Relaxed structures from a DFT study of Fe on Ga's site at the As core of the perfect 60° dislocation in GaAs (F-43m)

They can include metastable forms and reference structures, such as a clean host or a free molecule. Learned potentials proposed many of the starting structures, and made any amorphous part.

The defect in the dipole's cell (As288FeGa287, net moment 5 μB), relaxed in r2SCAN:
576
Lattice="18.9511 -19.7375 -0.8986 22.6495 19.7375 0.508 0 0 16.0337" pbc="T T T"
As 24.824 -0.433 -0.228
As 23.017 -3.709 0.013
Ga 18.339 -2.88 -0.001
Ga 25.322 -2.87 0.015
Ga 23.182 -6.173 0.142
As 16.102 -3.752 0.089
As 20.642 -16.86 0.21
Ga 23.021 -16.026 0.206
As 23.19 -13.559 0.236
As 25.608 -10.276 0.231
Ga 20.93 -9.453 0.223
As 20.876 -6.992 0.164
As 27.959 -6.921 0.207
Ga 16.269 -6.193 0.226
As 30.337 -3.435 0.189
Ga 16.124 -16.034 0.269
As 16.277 -13.58 0.328
Ga 25.556 -12.769 0.251
Ga 18.581 -12.74 0.266
As 18.625 -10.284 0.268
Ga 27.954 -9.441 0.27
Ga 30.3 -5.993 0.272
Ga 14.07 -9.477 0.388
As 14.012 -7.055 0.392
Ga 11.642 -3.007 0.421
As 11.136 -0.63 0.385
As 11.786 -10.286 0.513
Ga 32.876 -2.738 0.495
Ga 9.475 -6.366 0.622
As 7.163 -7.047 0.726
As 9.471 -3.983 0.747
As 40.424 -0.436 0.664
As 33.501 -0.316 0.738
Ga 35.913 0.447 0.694
As 36.461 2.87 0.839
Ga 5.166 -2.859 0.876
Ga 1.196 0.442 1.048
Ga 32.139 3.972 1.009
Ga 34.446 7.046 0.962
As 5.699 -0.445 1.072
Ga 8.113 0.342 1.063
As 8.827 2.738 1.128
As 29.903 3.113 1.146
As 32.133 6.361 1.062
As 11.323 5.959 1.246
Ga 27.563 7.078 1.241
Ga 29.815 10.283 1.165
Fe 11.308 3.431 1.289
Ga 13.642 6.916 1.327
As 13.657 9.441 1.275
As 27.523 9.497 1.258
Ga 16.001 10.269 1.349
Ga 25.33 13.588 1.341
Ga 25.446 3.744 1.413
As 18.406 6.151 1.408
As 25.315 6.189 1.354
Ga 20.712 6.982 1.404
As 20.669 9.443 1.377
Ga 22.973 10.281 1.352
As 23.026 12.737 1.381
As 16.062 12.758 1.355
Ga 18.423 13.556 1.397
As 25.5 16.039 1.42
As 14.447 -0.541 1.548
As 16.258 2.833 1.465
As 23.212 2.86 1.505
Ga 18.559 3.685 1.493
As 18.619 16.021 1.459
Ga 20.994 16.864 1.467
Ga 16.679 0.385 1.667
Ga 23.621 0.421 1.733
As 21.366 -0.441 1.751
As 28.275 -0.357 1.773
As 19.522 -3.717 2.026
Ga 21.797 -2.882 1.987
As 26.605 -3.657 2.064
Ga 14.934 -2.928 2.076
Ga 28.949 -2.771 2.121
Ga 30.269 0.905 2.064
Ga 19.537 -16.022 2.223
Ga 22.041 -12.735 2.241
As 22.095 -10.269 2.229
Ga 24.425 -9.455 2.224
As 17.422 -7.013 2.229
As 24.39 -6.978 2.162
Ga 19.701 -6.171 2.16
Ga 26.717 -6.138 2.187
As 17.2 -16.882 2.26
As 19.711 -13.563 2.263
Ga 15.183 -12.727 2.347
As 29.119 -10.321 2.292
Ga 17.485 -9.459 2.277
As 31.476 -6.888 2.307
As 15.201 -10.293 2.376
Ga 12.871 -6.259 2.414
As 12.749 -3.846 2.402
Ga 10.64 -9.517 2.54
Ga 33.853 -6.123 2.454
As 34.014 -3.637 2.505
As 10.615 -7.119 2.599
Ga 36.45 -2.862 2.57
As 36.969 -0.431 2.687
Ga 39.352 0.422 2.678
Ga 6.075 -6.205 2.755
Ga 8.461 -3.087 2.791
Ga 32.571 0.733 2.787
As 6.159 -3.774 2.855
Ga 35.464 3.792 2.863
As 35.541 6.214 2.945
As 2.267 -0.416 3.047
As 33.173 3.088 2.982
As 9.052 -0.719 3.085
Ga 4.645 0.434 3.076
As 5.197 2.862 3.107
Ga 7.647 3.611 3.124
Ga 30.997 7.119 3.089
As 30.966 9.52 3.147
Ga 28.761 3.907 3.167
As 7.763 6.106 3.157
As 28.719 6.314 3.228
Ga 10.147 6.883 3.22
As 12.675 2.711 3.264
As 24.113 9.457 3.348
Ga 12.487 10.316 3.258
Ga 26.394 10.308 3.279
As 26.426 12.743 3.328
Ga 13.159 0.244 3.437
As 26.599 2.915 3.423
Ga 14.994 3.626 3.43
As 14.877 6.116 3.354
As 21.884 6.16 3.413
Ga 17.205 6.963 3.398
Ga 24.162 7.008 3.362
As 17.179 9.441 3.362
Ga 19.508 10.262 3.381
As 19.57 12.729 3.399
Ga 21.899 13.564 3.395
Ga 24.43 16.889 3.44
As 19.769 2.857 3.523
Ga 22.042 3.704 3.493
As 22.095 16.022 3.461
As 17.901 -0.447 3.721
Ga 20.16 0.41 3.714
Ga 27.044 0.499 3.724
As 24.825 -0.433 3.78
As 23.017 -3.709 4.021
Ga 18.338 -2.88 4.008
Ga 25.322 -2.87 4.023
As 16.102 -3.754 4.097
As 20.644 -16.86 4.219
Ga 23.024 -16.026 4.216
As 23.192 -13.559 4.244
As 25.609 -10.278 4.238
Ga 20.929 -9.453 4.231
As 20.876 -6.992 4.172
As 27.959 -6.923 4.215
Ga 16.269 -6.194 4.233
Ga 23.182 -6.173 4.15
As 30.337 -3.436 4.197
Ga 16.124 -16.034 4.278
As 16.277 -13.58 4.336
Ga 25.558 -12.77 4.256
Ga 18.581 -12.74 4.275
As 18.625 -10.284 4.276
Ga 27.955 -9.444 4.279
Ga 30.3 -5.993 4.281
Ga 14.07 -9.477 4.396
As 14.013 -7.055 4.4
Ga 11.647 -3.008 4.427
As 11.141 -0.631 4.394
As 11.786 -10.286 4.521
Ga 32.876 -2.738 4.503
Ga 9.476 -6.363 4.63
As 7.164 -7.046 4.735
As 40.425 -0.436 4.673
As 33.501 -0.316 4.746
Ga 35.913 0.447 4.703
As 9.472 -3.979 4.753
As 36.461 2.87 4.847
Ga 5.17 -2.856 4.884
Ga 32.139 3.972 5.018
Ga 34.446 7.046 4.97
As 5.711 -0.441 5.08
Ga 8.139 0.333 5.071
Ga 1.197 0.442 5.057
As 8.823 2.745 5.138
As 32.132 6.361 5.07
As 29.903 3.113 5.154
Ga 27.563 7.078 5.25
Ga 29.816 10.284 5.174
Ga 11.367 3.445 5.252
As 11.317 5.999 5.253
Ga 13.652 6.92 5.333
As 13.658 9.443 5.283
As 27.524 9.498 5.267
Ga 25.331 13.589 5.349
Ga 25.447 3.744 5.421
As 18.406 6.152 5.417
As 25.315 6.189 5.362
Ga 20.712 6.983 5.412
As 20.669 9.444 5.385
Ga 16.001 10.27 5.357
Ga 22.974 10.282 5.36
As 23.027 12.738 5.389
As 16.063 12.759 5.363
Ga 18.423 13.557 5.406
As 25.502 16.041 5.428
As 16.26 2.833 5.476
As 23.212 2.861 5.513
Ga 18.559 3.687 5.501
As 18.62 16.021 5.467
Ga 20.995 16.864 5.475
As 14.451 -0.547 5.558
Ga 16.678 0.385 5.679
Ga 23.621 0.421 5.741
As 21.365 -0.441 5.76
As 28.275 -0.357 5.781
As 19.521 -3.717 6.034
Ga 21.796 -2.882 5.996
As 26.605 -3.658 6.072
Ga 14.935 -2.931 6.084
Ga 28.949 -2.771 6.13
Ga 30.269 0.905 6.074
Ga 19.537 -16.022 6.232
Ga 22.042 -12.734 6.249
As 22.095 -10.269 6.238
Ga 24.425 -9.455 6.233
As 17.422 -7.013 6.238
As 24.39 -6.978 6.17
Ga 19.7 -6.171 6.169
Ga 26.717 -6.139 6.195
As 17.201 -16.882 6.269
As 19.711 -13.563 6.271
As 29.12 -10.322 6.302
Ga 17.485 -9.459 6.286
As 31.476 -6.888 6.316
Ga 15.183 -12.727 6.355
As 15.2 -10.293 6.384
Ga 12.871 -6.261 6.422
As 12.75 -3.848 6.41
Ga 10.64 -9.517 6.548
Ga 33.853 -6.122 6.462
As 34.014 -3.637 6.514
As 10.614 -7.119 6.607
Ga 36.45 -2.862 6.578
As 36.969 -0.431 6.696
Ga 39.352 0.422 6.687
Ga 6.074 -6.206 6.763
Ga 8.461 -3.092 6.801
Ga 32.571 0.733 6.795
As 6.158 -3.775 6.864
Ga 35.464 3.792 6.871
As 33.172 3.088 6.99
As 35.541 6.214 6.953
As 9.051 -0.725 7.1
As 2.271 -0.415 7.054
Ga 4.651 0.436 7.082
As 5.207 2.863 7.114
Ga 7.657 3.618 7.141
Ga 30.997 7.118 7.098
Ga 28.761 3.907 7.176
As 7.762 6.111 7.169
As 28.719 6.314 7.237
Ga 10.141 6.885 7.239
As 30.966 9.52 7.155
As 12.67 2.704 7.313
Ga 12.488 10.317 7.266
Ga 26.394 10.307 7.287
As 26.426 12.743 7.337
Ga 13.148 0.235 7.438
As 26.599 2.915 7.432
Ga 14.989 3.635 7.433
As 14.879 6.121 7.363
As 21.883 6.16 7.421
Ga 17.206 6.966 7.407
Ga 24.162 7.008 7.37
As 17.179 9.443 7.37
As 24.113 9.457 7.357
Ga 19.508 10.264 7.389
As 19.571 12.73 7.407
Ga 21.9 13.565 7.403
Ga 24.432 16.89 7.448
As 19.768 2.858 7.532
Ga 22.041 3.704 7.502
As 22.096 16.023 7.469
As 17.902 -0.447 7.731
Ga 20.161 0.411 7.723
Ga 27.044 0.498 7.733
As 24.825 -0.433 7.789
As 23.017 -3.709 8.03
Ga 18.338 -2.88 8.017
Ga 25.322 -2.871 8.032
As 16.102 -3.754 8.107
As 20.646 -16.86 8.227
Ga 23.027 -16.026 8.222
As 25.609 -10.276 8.247
Ga 20.929 -9.453 8.24
As 20.876 -6.992 8.181
As 27.959 -6.922 8.223
Ga 16.269 -6.194 8.242
Ga 23.183 -6.173 8.159
As 30.337 -3.435 8.206
Ga 16.123 -16.034 8.286
As 16.277 -13.579 8.345
As 23.191 -13.559 8.253
Ga 25.556 -12.768 8.268
Ga 18.582 -12.74 8.283
As 18.625 -10.284 8.285
Ga 27.955 -9.443 8.287
Ga 30.3 -5.993 8.289
Ga 14.07 -9.478 8.404
As 14.013 -7.056 8.409
Ga 11.645 -3.016 8.437
As 11.138 -0.641 8.404
As 11.786 -10.285 8.529
Ga 32.876 -2.738 8.511
Ga 9.475 -6.367 8.639
As 7.162 -7.048 8.743
As 40.426 -0.436 8.681
Ga 35.913 0.447 8.711
As 9.47 -3.985 8.763
As 33.501 -0.316 8.755
Ga 5.17 -2.856 8.893
As 36.461 2.87 8.856
Ga 32.139 3.972 9.026
Ga 34.445 7.046 8.979
As 5.71 -0.44 9.089
Ga 8.137 0.331 9.084
Ga 1.199 0.442 9.064
As 32.132 6.361 9.078
As 8.822 2.744 9.155
As 29.903 3.113 9.162
Ga 29.815 10.283 9.182
Ga 11.356 3.449 9.283
As 11.316 6 9.267
Ga 13.652 6.921 9.344
Ga 27.563 7.077 9.258
As 13.657 9.444 9.292
As 27.523 9.497 9.275
Ga 25.446 3.744 9.43
As 18.406 6.152 9.425
As 25.314 6.189 9.371
Ga 20.711 6.983 9.421
As 20.669 9.444 9.394
Ga 16.002 10.271 9.366
Ga 22.973 10.282 9.369
As 23.027 12.738 9.398
As 16.063 12.76 9.371
Ga 18.423 13.557 9.414
Ga 25.331 13.589 9.358
As 25.503 16.041 9.437
As 16.253 2.834 9.481
As 23.212 2.86 9.522
Ga 18.555 3.687 9.51
As 18.62 16.021 9.476
Ga 20.995 16.864 9.483
As 14.446 -0.543 9.566
Ga 16.675 0.386 9.685
Ga 23.621 0.421 9.75
As 21.366 -0.441 9.768
As 28.275 -0.357 9.789
As 19.521 -3.717 10.043
Ga 21.796 -2.882 10.004
As 26.605 -3.658 10.08
Ga 14.933 -2.928 10.092
Ga 28.949 -2.771 10.138
Ga 30.269 0.905 10.081
Ga 19.536 -16.022 10.238
As 22.095 -10.269 10.246
Ga 24.425 -9.455 10.242
As 17.422 -7.012 10.247
As 24.391 -6.978 10.179
Ga 19.7 -6.172 10.177
Ga 26.717 -6.139 10.203
As 17.2 -16.882 10.276
As 19.711 -13.563 10.28
Ga 22.042 -12.734 10.258
As 29.119 -10.321 10.311
Ga 17.485 -9.458 10.295
As 31.476 -6.888 10.325
Ga 15.183 -12.727 10.363
As 15.2 -10.292 10.393
Ga 12.871 -6.263 10.431
As 12.75 -3.85 10.419
Ga 33.853 -6.122 10.471
As 34.014 -3.637 10.522
Ga 10.64 -9.518 10.557
As 10.614 -7.12 10.616
Ga 36.45 -2.862 10.586
As 36.969 -0.431 10.704
Ga 39.352 0.422 10.694
Ga 6.074 -6.206 10.772
Ga 8.46 -3.093 10.81
Ga 32.571 0.733 10.803
As 6.158 -3.775 10.872
Ga 35.464 3.792 10.88
As 33.172 3.088 10.999
As 35.541 6.214 10.961
As 9.049 -0.726 11.112
As 2.27 -0.415 11.062
Ga 4.65 0.436 11.092
As 5.205 2.863 11.123
Ga 30.997 7.118 11.106
Ga 7.654 3.619 11.156
Ga 28.761 3.906 11.184
As 7.761 6.111 11.179
As 28.719 6.313 11.245
As 30.965 9.519 11.164
As 12.668 2.706 11.334
Ga 10.14 6.886 11.252
Ga 12.488 10.317 11.276
Ga 26.394 10.307 11.296
As 26.425 12.742 11.345
Ga 13.147 0.237 11.449
As 26.599 2.915 11.44
Ga 14.989 3.635 11.443
As 14.879 6.122 11.373
As 21.883 6.16 11.43
Ga 17.206 6.966 11.415
Ga 24.161 7.008 11.379
As 17.179 9.444 11.379
As 24.113 9.457 11.365
Ga 19.508 10.264 11.398
As 19.571 12.73 11.416
Ga 21.9 13.565 11.412
As 19.766 2.858 11.539
Ga 22.04 3.704 11.51
As 22.096 16.023 11.477
Ga 24.432 16.89 11.457
As 17.901 -0.446 11.736
Ga 20.16 0.411 11.73
Ga 27.044 0.498 11.741
As 24.825 -0.433 11.797
As 23.017 -3.709 12.038
Ga 18.337 -2.88 12.025
Ga 25.322 -2.87 12.04
As 16.1 -3.751 12.115
As 20.642 -16.86 12.234
Ga 23.021 -16.025 12.228
Ga 20.929 -9.453 12.248
As 20.876 -6.992 12.189
As 27.959 -6.922 12.232
Ga 23.182 -6.173 12.167
As 30.337 -3.436 12.214
Ga 16.124 -16.034 12.294
As 23.191 -13.559 12.261
Ga 25.557 -12.769 12.279
Ga 18.581 -12.74 12.292
As 18.625 -10.284 12.293
As 25.608 -10.277 12.257
Ga 27.954 -9.443 12.296
Ga 16.268 -6.192 12.251
Ga 30.3 -5.993 12.298
As 16.277 -13.58 12.353
Ga 14.07 -9.477 12.413
As 14.012 -7.055 12.418
Ga 11.644 -3.016 12.444
As 11.137 -0.642 12.413
As 11.786 -10.286 12.538
Ga 32.876 -2.738 12.52
Ga 9.475 -6.367 12.648
As 40.425 -0.436 12.689
Ga 35.913 0.447 12.719
As 7.162 -7.048 12.751
As 9.47 -3.985 12.772
As 33.501 -0.316 12.763
Ga 5.169 -2.856 12.902
As 36.461 2.87 12.864
Ga 32.139 3.972 13.035
Ga 34.446 7.046 12.987
As 5.708 -0.44 13.098
Ga 8.134 0.335 13.093
Ga 1.196 0.442 13.072
As 32.133 6.361 13.087
As 8.819 2.746 13.169
As 29.903 3.113 13.171
Ga 29.815 10.282 13.19
Ga 11.36 3.448 13.312
As 11.315 6 13.28
Ga 27.563 7.077 13.267
As 13.657 9.443 13.301
As 27.523 9.497 13.284
Ga 25.446 3.744 13.438
As 18.406 6.152 13.434
As 25.315 6.189 13.379
Ga 13.651 6.92 13.354
Ga 20.711 6.983 13.429
As 20.669 9.444 13.402
Ga 16.001 10.27 13.375
Ga 22.973 10.282 13.377
As 23.027 12.738 13.406
As 16.063 12.759 13.38
Ga 18.423 13.557 13.423
Ga 25.331 13.589 13.366
As 25.502 16.041 13.446
As 16.255 2.833 13.489
As 23.212 2.86 13.53
Ga 18.557 3.687 13.519
As 18.62 16.021 13.484
Ga 20.994 16.864 13.491
As 14.447 -0.539 13.575
Ga 16.678 0.385 13.693
As 21.366 -0.441 13.776
As 28.275 -0.357 13.798
Ga 23.621 0.421 13.758
Ga 21.797 -2.882 14.012
As 19.522 -3.717 14.051
As 26.605 -3.657 14.089
Ga 14.933 -2.926 14.103
Ga 28.949 -2.771 14.147
Ga 30.269 0.905 14.09
Ga 19.536 -16.022 14.247
As 24.39 -6.978 14.187
Ga 19.701 -6.172 14.185
Ga 26.717 -6.138 14.212
As 17.2 -16.882 14.285
As 19.711 -13.564 14.288
Ga 22.041 -12.735 14.266
As 22.095 -10.269 14.254
As 29.118 -10.321 14.32
Ga 17.485 -9.458 14.303
Ga 24.425 -9.455 14.25
As 17.422 -7.012 14.255
As 31.476 -6.888 14.333
Ga 15.183 -12.727 14.372
As 15.2 -10.293 14.402
Ga 12.87 -6.26 14.44
As 12.749 -3.846 14.43
Ga 33.853 -6.123 14.479
As 34.014 -3.637 14.531
Ga 10.64 -9.518 14.565
As 10.614 -7.12 14.625
Ga 36.45 -2.862 14.595
As 36.969 -0.431 14.712
Ga 39.352 0.422 14.703
Ga 6.074 -6.206 14.78
Ga 8.461 -3.09 14.819
Ga 32.571 0.733 14.812
As 6.159 -3.775 14.881
Ga 35.464 3.792 14.888
As 33.173 3.088 15.007
As 35.541 6.214 14.97
As 9.048 -0.721 15.121
As 2.266 -0.416 15.07
Ga 4.643 0.435 15.099
As 5.193 2.862 15.129
Ga 30.997 7.118 15.115
Ga 7.638 3.612 15.169
Ga 28.761 3.906 15.193
As 7.762 6.107 15.189
As 30.966 9.519 15.172
As 28.719 6.314 15.253
Ga 10.144 6.884 15.27
Ga 12.487 10.316 15.285
Ga 26.394 10.307 15.304
As 12.657 2.725 15.39
As 26.599 2.915 15.448
As 14.878 6.119 15.382
As 21.883 6.16 15.438
Ga 17.206 6.964 15.425
Ga 24.162 7.008 15.387
As 17.179 9.442 15.387
As 24.113 9.457 15.374
Ga 19.508 10.263 15.406
As 19.57 12.729 15.424
As 26.426 12.743 15.354
Ga 21.9 13.564 15.42
Ga 13.155 0.252 15.459
As 19.768 2.857 15.547
Ga 14.989 3.631 15.451
Ga 22.041 3.704 15.518
As 22.095 16.022 15.485
Ga 24.43 16.889 15.465
As 17.902 -0.447 15.745
Ga 20.161 0.41 15.739
Ga 27.044 0.498 15.75
